Simulation summary

Compound, Case, Theory, Remark, Mean ICOHP for H-N pairs where the added H binds to 1 N [eV], "⟨ICOBI⟩(H–N), added H, CN_N = 1"
"initially bare AlN(10-10), after adsorbing 9.7 HCl per nm²", 0.93 nm² cell, r2SCAN+rVV10, "a rebuilt layer, which a real surface needn't reach; from a provisional projection", -8.78, 0.83